Relaxed structures from a DFT study of these cases:
- an N vacancy with added H near the interface of Si3N4 on Si(001)
- an N vacancy near the interface of Si3N4 on Si(001)

They can include metastable forms and reference structures, such as a clean host or a free molecule. Learned potentials proposed many of the starting structures, and made any amorphous part.

A periodic cell (H19N71Si163, charge +1, net moment 1 μB), relaxed in r2SCAN:
253
Lattice="11.5491 0 0 0 11.5491 0 0.5542 0.4135 28.1478" pbc="T T T"
N 6.833 3.528 0.004
N 11.372 5.035 0.054
Si 6.57 8.956 0.072
N 6.557 10.646 0.119
H 0.068 6.003 0.228
N 4.019 3.951 0.436
N 4.159 0.249 0.566
Si 9.708 0.466 0.804
Si 9.91 4.552 0.966
Si 9.718 8.464 0.986
Si 2.46 3.486 1.132
Si 5.62 3.805 1.198
Si 2.55 11.54 1.239
Si 2.813 7.738 1.33
Si 5.645 11.429 1.412
Si 5.209 7.835 1.555
Si 9.966 2.372 2.221
Si 2.12 5.676 2.345
Si 9.765 6.378 2.375
Si 5.882 5.804 2.509
Si 9.629 10.208 2.489
Si 5.988 1.93 2.575
Si 2.169 9.652 2.578
Si 2.267 1.827 2.698
Si 5.718 9.687 2.93
Si 8.033 2.164 3.729
Si 0.181 6.052 3.704
Si 0.202 2.148 3.791
Si 7.871 6.044 3.777
Si 0.102 9.885 3.77
Si 3.966 5.769 3.892
Si 7.826 9.848 3.962
Si 4.145 1.932 4.057
Si 3.845 9.733 4.227
Si 0.189 4.105 5.116
Si 7.935 4.075 5.128
Si 0.171 7.922 5.143
Si 0.172 0.222 5.2
Si 7.897 0.269 5.235
Si 7.856 7.881 5.248
Si 4.054 3.925 5.31
Si 3.959 7.698 5.328
Si 4.013 0.121 5.5
Si 9.838 4.05 6.526
Si 9.818 0.173 6.608
Si 2.07 4.021 6.572
Si 6.028 4.023 6.574
Si 2.026 7.835 6.617
Si 5.942 7.832 6.618
Si 9.817 7.85 6.558
Si 2.021 0.193 6.697
Si 6.02 0.178 6.699
Si 9.828 2.141 7.929
Si 9.828 5.938 7.945
Si 2.051 2.143 7.997
Si 5.992 2.137 7.998
Si 2.066 5.921 7.968
Si 5.983 5.921 7.976
Si 5.99 9.749 8
Si 2.076 9.754 7.98
Si 9.822 9.757 7.957
Si 4.02 2.139 9.309
Si 7.931 2.135 9.333
Si 4.02 5.94 9.298
Si 7.909 5.93 9.328
Si 11.726 5.916 9.35
Si 4.024 9.754 9.316
Si 11.702 2.136 9.367
Si 7.917 9.727 9.364
Si 11.73 9.729 9.364
Si 4.023 0.163 10.604
Si 7.939 0.174 10.63
Si 11.737 0.157 10.642
Si 7.912 4.047 10.737
Si 4.015 4.054 10.695
Si 4.028 7.825 10.714
Si 11.737 4.047 10.761
Si 7.906 7.796 10.759
Si 11.746 7.799 10.76
Si 5.973 11.722 11.903
Si 2.116 0.184 11.983
Si 5.938 4.056 12.049
Si 9.848 11.676 12.019
Si 2.132 4.06 12.12
Si 9.829 4.053 12.125
Si 2.133 7.802 12.142
Si 5.942 7.798 12.102
Si 9.831 7.757 12.14
Si 5.91 2.067 13.275
Si 9.887 2.067 13.346
Si 2.093 9.826 13.348
Si 6.006 9.834 13.281
Si 2.158 2.084 13.382
Si 9.822 9.738 13.376
Si 2.162 5.903 13.635
Si 5.917 5.887 13.564
Si 9.854 5.889 13.641
Si 7.869 1.969 14.494
Si 4.078 9.963 14.576
Si 11.81 2.084 14.739
Si 7.884 9.705 14.696
Si 11.729 9.76 14.736
Si 4.074 2.111 14.757
Si 7.843 5.822 14.931
Si 4.068 5.892 15.118
Si 11.813 5.876 15.071
Si 7.861 11.694 15.927
Si 7.894 3.686 16.02
Si 4.158 8.183 16.007
Si 11.663 11.703 16.052
Si 4.023 11.765 16.124
Si 7.798 7.838 16.182
Si 0.322 7.958 16.27
Si 0.324 3.818 16.38
Si 4.093 3.724 16.495
Si 9.797 3.073 17.23
H 9.644 9.778 17.168
Si 9.689 0.629 17.312
Si 9.774 8.287 17.338
Si 2.375 8.658 17.413
Si 2.01 11.705 17.419
Si 6.033 11.682 17.378
Si 5.943 8.523 17.51
Si 6.198 3.203 17.613
Si 2.152 3.174 17.938
N 6.1 10.135 18.209
N 2.107 10.195 18.316
N 6.26 1.536 18.449
H 9.635 5.005 18.378
N 1.732 1.524 18.522
N 2.862 7.503 18.602
N 9.521 4.049 18.726
N 6.604 4.322 18.932
H 6.439 6.718 18.909
N 5.723 7.439 18.865
H 6.873 10.117 18.888
H 11.695 7.532 19.025
N 4.139 5.138 19.383
Si 4.213 6.847 19.412
Si 9.944 11.182 19.465
Si 1.486 7.295 19.606
Si 9.826 8.713 19.644
N 11.121 9.904 19.551
Si 8.101 4.043 19.682
Si 1.23 10.108 19.836
Si 2.655 4.449 19.944
Si 11.55 4.75 19.904
N 1.452 5.656 19.893
Si 0.803 1.447 20.017
N 10.7 0.968 20.203
Si 6.377 1.668 20.19
Si 5.407 4.334 20.203
N 8.75 10.102 20.168
H 10.067 1.758 20.265
N 0.576 3.128 20.501
N 7.797 2.584 20.616
N 1.703 8.686 20.648
N 5.113 2.728 20.718
H 4.042 10.466 20.768
N 1.548 11.534 20.844
H 6.234 8.78 20.868
N 9.271 7.763 21.012
N 8.361 5.031 21.08
N 3.931 7.157 21.145
N 5.871 0.504 21.461
N 10.918 5.15 21.482
Si 8.369 9.22 21.629
N 3.045 4.364 21.697
N 5.699 5.182 21.672
H 6.433 5.877 21.685
Si 9.521 6.164 21.74
Si 3.057 8.511 21.655
N 6.624 9.188 21.721
N 3.903 10.204 21.756
Si 11.241 3.497 21.979
Si 8.321 3.563 21.978
Si 4.877 1.801 22.157
Si 4.14 5.715 22.164
N 3.172 1.558 22.326
N 9.801 2.732 22.322
Si 5.74 10.535 22.299
Si 2.564 11.499 22.259
H 11.562 8.78 22.422
Si 2.492 3.117 22.768
H 11.028 11.583 22.81
N 0.815 2.985 23.133
N 11.327 8.025 23.054
N 2.488 8.242 23.16
N 8.96 9.543 23.253
N 9.253 6.458 23.452
N 8.028 3.801 23.68
N 8.223 0.939 23.837
N 5.434 2.028 23.8
N 10.896 11.521 23.819
Si 9.132 2.402 23.869
N 4.161 5.971 23.877
Si 1.166 7.504 23.866
Si 9.836 8.097 23.852
N 2.125 10.879 23.853
N 1.395 5.847 23.968
N 6.046 10.816 23.988
H 0.563 5.337 24.23
Si 9.231 11.081 24.188
N 3.063 3.537 24.309
H 4.407 7.914 24.347
Si 6.593 0.892 24.441
Si 8.374 5.325 24.482
Si 2.681 9.299 24.47
Si 2.793 5.21 24.717
Si 12 2.765 24.79
N 4.326 8.843 24.75
Si 0.788 11.568 24.801
N 7.012 6.287 24.864
N 10.297 2.525 25.033
Si 4.441 2.808 25.041
Si 5.452 5.658 24.973
Si 5.598 9.775 25.327
N 1.412 8.425 25.351
N 1.283 1.514 25.531
N 10.108 8.406 25.569
N 5.205 4.156 25.747
N 11.959 4.131 25.818
N 8.805 10.84 25.857
N 9.102 4.876 26.001
N 6.58 1.02 26.176
Si 10.327 3.744 26.21
N 11.902 10.715 26.159
N 3.913 1.753 26.297
N 6.985 8.841 26.273
Si 11.663 9.036 26.285
N 2.792 5.349 26.449
Si 6.749 7.07 26.424
Si 8.82 9.226 26.366
N 5.162 6.536 26.532
N 4.751 10.615 26.514
Si 2.295 1.738 26.942
Si 8.005 0.399 27.035
Si 5.033 0.669 26.997
Si 4.421 5.077 27.043
H 4.1 10.051 27.046
Si 1.394 4.592 27.121
H 10.331 3.267 27.592
Si 8.567 5.073 27.67
N 7.775 6.577 27.661
Si 11.999 11.085 27.842
N 9.043 1.343 27.889
N 2.034 3.206 27.917
H 2.995 8.337 28.043
N 11.604 9.252 28.042
N 2.038 11.901 27.993
H 7.736 2.976 28.115
H 8.357 7.306 28.065
N 8.843 8.997 28.071

A periodic cell (H19N71Si163, charge +2), relaxed in r2SCAN:
253
Lattice="11.5491 0 0 0 11.5491 0 0.5542 0.4135 28.1478" pbc="T T T"
N 6.827 3.524 0.006
N 11.37 5.032 0.05
Si 6.564 8.953 0.076
N 6.549 10.643 0.113
H 0.071 5.998 0.227
N 4.016 3.947 0.431
N 4.156 0.239 0.56
Si 9.704 0.464 0.799
Si 9.911 4.552 0.97
Si 9.715 8.46 0.99
Si 2.459 3.483 1.131
Si 5.615 3.803 1.199
Si 2.55 11.536 1.24
Si 2.807 7.739 1.327
Si 5.642 11.427 1.409
Si 5.202 7.834 1.556
Si 9.964 2.371 2.219
Si 2.118 5.677 2.341
Si 9.765 6.38 2.377
Si 5.879 5.804 2.507
Si 9.626 10.21 2.487
Si 5.985 1.929 2.574
Si 2.166 9.651 2.579
Si 2.266 1.825 2.697
Si 5.716 9.688 2.928
Si 8.031 2.167 3.724
Si 0.182 6.056 3.703
Si 0.202 2.151 3.788
Si 7.869 6.047 3.773
Si 0.1 9.889 3.769
Si 3.962 5.773 3.888
Si 7.823 9.852 3.958
Si 4.143 1.936 4.054
Si 3.842 9.737 4.224
Si 0.188 4.109 5.114
Si 7.933 4.079 5.122
Si 0.172 7.928 5.142
Si 0.171 0.227 5.197
Si 7.896 0.275 5.228
Si 7.856 7.886 5.243
Si 4.051 3.929 5.304
Si 3.957 7.701 5.322
Si 4.009 0.126 5.494
Si 9.835 4.056 6.52
Si 9.815 0.18 6.602
Si 2.07 4.03 6.568
Si 6.025 4.031 6.566
Si 2.029 7.846 6.616
Si 5.939 7.839 6.609
Si 9.816 7.856 6.554
Si 2.02 0.202 6.692
Si 6.017 0.188 6.687
Si 9.825 2.148 7.921
Si 9.825 5.945 7.939
Si 5.987 2.146 7.986
Si 2.051 2.151 7.992
Si 2.068 5.931 7.964
Si 5.98 5.929 7.967
Si 2.082 9.767 7.979
Si 5.987 9.76 7.983
Si 9.821 9.765 7.951
Si 7.924 2.143 9.32
Si 4.02 2.15 9.302
Si 7.904 5.939 9.318
Si 11.726 5.928 9.34
Si 4.022 5.954 9.295
Si 7.907 9.738 9.345
Si 4.034 9.775 9.315
Si 11.7 2.145 9.356
Si 0.183 9.743 9.354
Si 4.039 0.184 10.609
Si 7.928 0.181 10.613
Si 11.739 0.17 10.634
Si 4.02 4.064 10.689
Si 7.902 4.053 10.722
Si 11.736 4.057 10.747
Si 4.036 7.845 10.707
Si 7.89 7.812 10.739
Si 11.746 7.813 10.746
Si 5.986 0.198 11.922
Si 2.123 0.195 11.972
Si 9.835 11.678 11.991
Si 2.133 4.074 12.104
Si 5.938 4.064 12.051
Si 9.823 4.063 12.1
Si 2.137 7.83 12.124
Si 5.943 7.815 12.107
Si 9.816 7.791 12.104
Si 5.951 2.095 13.31
Si 9.869 2.067 13.307
Si 2.087 9.846 13.348
Si 6.005 9.853 13.288
Si 2.185 2.099 13.364
Si 9.807 9.756 13.365
Si 2.176 5.926 13.603
Si 5.916 5.891 13.564
Si 9.806 5.921 13.581
Si 7.914 2.022 14.555
Si 4.07 9.961 14.576
Si 11.803 2.034 14.666
Si 7.882 9.739 14.701
Si 11.712 9.789 14.726
Si 4.089 2.088 14.763
Si 7.839 5.855 14.937
Si 11.778 5.986 14.957
Si 4.064 5.905 15.117
Si 4.136 8.182 16.011
Si 7.886 11.725 15.95
Si 7.973 3.756 16.091
Si 11.655 3.891 16.081
Si 4.032 11.747 16.14
Si 11.648 11.716 16.073
Si 7.765 7.869 16.174
Si 11.82 7.986 16.257
Si 4.193 3.698 16.491
H 1.284 3.771 17.194
H 9.614 9.799 17.182
Si 9.726 8.304 17.332
Si 9.699 0.692 17.355
Si 9.861 3.202 17.394
Si 2.336 8.596 17.405
Si 2.01 11.627 17.417
Si 6.052 11.69 17.392
Si 5.912 8.531 17.515
Si 6.288 3.213 17.64
Si 2.496 2.944 18.143
N 6.098 10.141 18.218
N 2.092 10.125 18.318
N 6.304 1.55 18.456
N 1.752 1.434 18.564
N 2.783 7.39 18.566
N 5.66 7.428 18.847
N 9.856 4.141 18.942
N 6.711 4.35 18.946
H 6.407 6.743 18.939
H 6.868 10.108 18.9
H 11.582 7.497 18.988
N 4.105 5.088 19.38
Si 4.161 6.803 19.387
N 1.225 5.449 19.548
Si 1.37 7.163 19.52
N 11.092 9.872 19.525
Si 9.92 11.154 19.47
Si 9.793 8.687 19.641
Si 8.259 4.105 19.703
Si 1.196 10.021 19.833
Si 11.337 4.531 19.885
Si 2.585 4.404 19.96
Si 0.778 1.357 20.07
Si 6.42 1.68 20.201
Si 5.444 4.336 20.186
N 8.725 10.076 20.166
N 10.678 0.909 20.256
H 10.052 1.704 20.343
N 0.565 3.05 20.518
N 7.835 2.608 20.61
N 1.633 8.559 20.603
N 5.137 2.731 20.71
H 4.025 10.441 20.74
H 6.23 8.758 20.864
N 1.528 11.448 20.855
N 9.27 7.747 21.022
N 8.369 5.046 21.141
N 3.872 7.111 21.112
N 5.875 0.49 21.445
N 10.929 5.121 21.457
Si 2.999 8.464 21.62
Si 8.361 9.199 21.641
N 2.961 4.388 21.688
N 5.678 5.184 21.657
H 6.422 5.864 21.726
N 6.615 9.161 21.721
N 3.88 10.169 21.724
Si 9.545 6.162 21.776
Si 11.249 3.475 22.022
Si 8.312 3.562 22.005
Si 4.878 1.784 22.141
Si 4.115 5.701 22.154
N 3.162 1.542 22.28
Si 5.732 10.514 22.286
Si 2.568 11.463 22.255
N 9.799 2.736 22.351
H 11.55 8.78 22.45
Si 2.482 3.095 22.767
H 11.028 11.563 22.812
N 11.314 8.001 23.051
N 2.464 8.231 23.141
N 0.816 2.953 23.155
N 8.957 9.525 23.259
N 9.275 6.437 23.481
N 8.011 3.783 23.703
N 8.219 0.921 23.831
N 5.425 2.006 23.786
N 10.899 11.505 23.822
Si 9.12 2.385 23.891
N 4.154 5.961 23.862
Si 1.155 7.486 23.87
Si 9.835 8.084 23.873
N 2.134 10.868 23.852
N 1.381 5.827 23.977
N 6.037 10.799 23.974
Si 9.232 11.067 24.192
N 3.079 3.526 24.287
H 0.562 5.335 24.318
H 4.408 7.899 24.325
Si 6.586 0.871 24.431
Si 8.37 5.309 24.501
Si 2.68 9.281 24.46
Si 2.792 5.197 24.711
N 4.324 8.826 24.73
Si 11.987 2.742 24.812
Si 0.794 11.553 24.803
N 7.01 6.282 24.856
Si 4.446 2.794 25.035
Si 5.449 5.652 24.964
N 10.286 2.502 25.056
N 1.409 8.415 25.345
Si 5.592 9.759 25.32
N 1.289 1.5 25.534
N 10.109 8.4 25.58
N 5.206 4.148 25.735
N 11.95 4.117 25.823
N 8.805 10.832 25.859
N 9.098 4.862 26.014
N 6.575 1.005 26.164
Si 10.319 3.728 26.229
N 11.91 10.704 26.161
N 3.913 1.746 26.293
N 6.981 8.834 26.268
Si 11.667 9.027 26.293
N 2.791 5.33 26.439
Si 6.743 7.065 26.42
Si 8.817 9.221 26.373
N 5.156 6.527 26.52
N 4.738 10.603 26.5
Si 2.298 1.73 26.947
Si 5.029 0.655 26.992
Si 4.421 5.065 27.035
H 4.094 10.037 27.04
Si 8.001 11.943 27.032
Si 1.392 4.582 27.123
H 10.338 3.262 27.613
Si 8.561 5.071 27.682
N 7.769 6.573 27.658
Si 11.999 11.081 27.845
N 9.036 1.341 27.885
N 2.033 3.198 27.918
H 2.992 8.34 28.04
N 11.602 9.248 28.047
N 2.038 11.895 27.996
H 7.729 2.972 28.116
H 8.346 7.305 28.063
N 8.837 8.992 28.076

A periodic cell (H19N71Si163, charge +2), relaxed in r2SCAN:
253
Lattice="11.5491 0 0 0 11.5491 0 0.5542 0.4135 28.1478" pbc="T T T"
N 11.359 5.032 0.043
Si 6.56 8.956 0.081
N 6.543 10.646 0.109
H 0.066 5.996 0.228
N 4.011 3.948 0.426
N 4.151 0.244 0.555
Si 9.7 0.465 0.801
Si 9.902 4.551 0.967
Si 9.709 8.46 0.988
Si 2.453 3.485 1.131
Si 5.611 3.804 1.196
Si 2.545 11.537 1.237
Si 2.806 7.739 1.329
Si 5.637 11.431 1.407
Si 5.2 7.832 1.558
Si 9.961 2.371 2.22
Si 2.117 5.677 2.344
Si 9.762 6.378 2.375
Si 5.878 5.802 2.508
Si 9.624 10.208 2.487
Si 5.983 1.93 2.573
Si 2.165 9.652 2.578
Si 2.264 1.825 2.696
Si 5.715 9.69 2.926
Si 8.029 2.165 3.726
Si 0.18 6.053 3.704
Si 0.201 2.149 3.789
Si 7.868 6.044 3.776
Si 0.1 9.887 3.769
Si 3.963 5.77 3.892
Si 7.823 9.85 3.959
Si 4.142 1.932 4.056
Si 3.843 9.734 4.225
Si 0.19 4.106 5.116
Si 7.935 4.075 5.125
Si 0.174 7.925 5.143
Si 0.173 0.224 5.198
Si 7.898 0.271 5.232
Si 7.857 7.883 5.245
Si 4.054 3.925 5.308
Si 3.96 7.699 5.326
Si 4.014 0.121 5.498
Si 9.838 4.051 6.523
Si 9.819 0.175 6.605
Si 2.072 4.024 6.572
Si 6.029 4.024 6.571
Si 2.031 7.841 6.62
Si 5.943 7.834 6.616
Si 9.819 7.851 6.555
Si 2.023 0.196 6.696
Si 6.022 0.181 6.696
Si 9.831 2.142 7.925
Si 9.832 5.94 7.941
Si 2.055 2.145 7.997
Si 5.995 2.139 7.994
Si 2.072 5.925 7.968
Si 5.987 5.922 7.974
Si 2.086 9.76 7.985
Si 5.997 9.752 7.997
Si 9.827 9.759 7.953
Si 4.026 2.142 9.307
Si 7.934 2.136 9.329
Si 4.028 5.945 9.3
Si 7.914 5.93 9.324
Si 11.73 5.919 9.346
Si 4.038 9.766 9.322
Si 11.705 2.138 9.363
Si 0.186 9.733 9.361
Si 7.924 9.728 9.359
Si 4.043 0.177 10.616
Si 7.947 0.174 10.626
Si 11.741 0.159 10.64
Si 7.92 4.047 10.732
Si 4.025 4.056 10.694
Si 4.042 7.834 10.714
Si 11.742 4.049 10.756
Si 7.914 7.796 10.754
Si 11.751 7.802 10.755
Si 5.997 0.187 11.921
Si 2.124 0.183 11.976
Si 5.95 4.059 12.048
Si 9.851 11.678 12.017
Si 2.139 4.061 12.112
Si 9.836 4.055 12.121
Si 2.14 7.812 12.132
Si 5.957 7.808 12.105
Si 9.836 7.759 12.135
Si 5.971 2.086 13.3
Si 9.902 2.07 13.342
Si 2.091 9.83 13.348
Si 6.015 9.843 13.29
Si 2.167 2.083 13.372
Si 9.815 9.74 13.371
Si 2.17 5.91 13.615
Si 5.94 5.888 13.559
Si 9.859 5.89 13.635
Si 7.926 2.018 14.556
Si 4.077 9.948 14.574
Si 4.097 2.052 14.724
Si 11.82 2.06 14.73
Si 7.889 9.733 14.708
Si 11.719 9.765 14.728
Si 7.856 5.843 14.942
Si 11.826 5.88 15.049
Si 4.078 5.887 15.089
Si 4.134 8.165 16.007
Si 7.898 11.723 15.954
Si 7.994 3.748 16.099
Si 4.034 11.737 16.133
Si 11.657 11.695 16.064
Si 7.773 7.858 16.18
Si 11.83 7.953 16.249
Si 0.376 3.81 16.328
Si 4.138 3.667 16.43
H 9.635 9.803 17.164
Si 9.712 0.706 17.349
Si 9.739 8.31 17.328
Si 9.909 3.213 17.367
Si 2.326 8.613 17.391
Si 2.012 11.651 17.414
Si 6.053 11.683 17.379
Si 5.913 8.53 17.503
Si 6.27 3.19 17.612
Si 2.168 3.09 17.881
N 6.103 10.136 18.211
N 2.099 10.14 18.315
H 4.138 4.874 18.35
N 1.73 1.468 18.522
N 6.288 1.541 18.453
N 2.772 7.41 18.574
N 9.815 4.149 18.935
N 6.659 4.343 18.937
N 5.64 7.449 18.865
H 6.887 10.108 18.877
H 11.572 7.573 18.975
H 6.416 6.824 19.062
N 4.062 5.101 19.351
Si 4.138 6.888 19.424
Si 1.343 7.209 19.521
N 11.091 9.907 19.533
Si 9.926 11.195 19.472
N 1.157 5.514 19.56
Si 9.794 8.72 19.635
Si 8.222 4.111 19.682
Si 1.197 10.054 19.82
Si 2.396 4.325 19.932
Si 11.272 4.581 19.856
Si 0.802 1.389 20.016
N 10.697 0.961 20.244
Si 6.409 1.668 20.191
Si 5.445 4.301 20.207
N 8.73 10.111 20.174
H 10.069 1.757 20.3
N 0.615 3.118 20.484
N 7.814 2.618 20.6
N 1.624 8.594 20.606
N 5.124 2.719 20.717
H 4.018 10.441 20.738
H 6.236 8.796 20.838
N 1.536 11.479 20.833
N 9.258 7.767 21.01
N 8.329 5.062 21.123
N 3.831 7.108 21.122
N 5.869 0.488 21.445
N 10.89 5.136 21.447
N 2.941 4.385 21.637
N 5.623 5.212 21.622
Si 2.977 8.485 21.627
Si 8.36 9.22 21.635
H 6.377 5.882 21.692
N 6.612 9.168 21.713
N 3.873 10.171 21.723
Si 9.509 6.181 21.764
Si 11.249 3.504 22.004
Si 8.31 3.572 21.985
Si 4.874 1.773 22.147
Si 4.066 5.698 22.157
Si 2.555 11.472 22.244
N 3.159 1.545 22.283
N 9.801 2.753 22.325
Si 5.729 10.515 22.288
H 11.542 8.781 22.441
Si 2.48 3.098 22.751
H 11.021 11.574 22.805
N 11.306 8.007 23.049
N 0.813 2.968 23.135
N 2.457 8.233 23.146
N 8.949 9.535 23.256
N 9.253 6.45 23.47
N 8.008 3.789 23.683
N 8.216 0.929 23.821
N 5.423 2.009 23.785
N 2.122 10.871 23.842
N 10.892 11.514 23.814
Si 9.119 2.392 23.868
N 4.136 5.961 23.856
Si 1.143 7.492 23.872
Si 9.824 8.094 23.867
N 1.372 5.832 23.968
N 6.035 10.802 23.973
Si 9.227 11.074 24.188
N 3.077 3.533 24.267
H 0.551 5.339 24.302
H 4.401 7.908 24.319
Si 6.586 0.876 24.431
Si 8.359 5.315 24.49
Si 2.671 9.289 24.462
Si 2.776 5.197 24.713
N 4.317 8.834 24.725
Si 11.984 2.749 24.796
N 6.995 6.282 24.847
Si 0.785 11.559 24.796
N 10.284 2.514 25.032
Si 4.439 2.796 25.029
Si 5.435 5.656 24.961
N 1.401 8.42 25.346
Si 5.587 9.763 25.319
N 1.285 1.506 25.521
N 10.099 8.406 25.574
N 5.194 4.151 25.728
N 11.947 4.12 25.813
N 8.796 10.837 25.853
N 9.09 4.865 26.001
N 6.571 1.011 26.161
Si 10.313 3.733 26.214
N 11.901 10.71 26.155
N 3.905 1.75 26.285
N 6.973 8.836 26.259
Si 11.656 9.034 26.29
N 2.781 5.329 26.437
Si 6.733 7.069 26.413
Si 8.806 9.225 26.369
N 5.144 6.531 26.512
N 4.73 10.609 26.494
Si 2.29 1.731 26.942
Si 7.996 0.397 27.031
Si 5.024 0.66 26.988
Si 4.413 5.067 27.034
H 4.094 10.042 27.042
Si 1.382 4.581 27.121
H 10.327 3.258 27.595
N 7.762 6.573 27.645
Si 8.554 5.071 27.673
Si 11.992 11.084 27.842
N 9.035 1.342 27.881
N 2.026 3.198 27.913
H 2.991 8.338 28.041
N 11.595 9.252 28.041
N 2.033 11.896 27.989
H 7.725 2.974 28.112
N 7.374 3.938 28.145
H 8.335 7.305 28.057
N 8.831 8.993 28.071
